Computed values

At the DFT-r2SCAN level, monoclinic Al₂CrN₃Y₆ (#12) (remark: not the ground state; doubtful: the cell and its end members may not have kept one structure) shows a mixing enthalpy with respect to R3̄m Y₂CrN and R3̄m Y₂AlN of -6.253 meV per atom.